crystal & symmetry & functional & cell volume per atom [Å^3/atom] \\
\hline
GaInAsSb & #25 & MS2 & 28 \\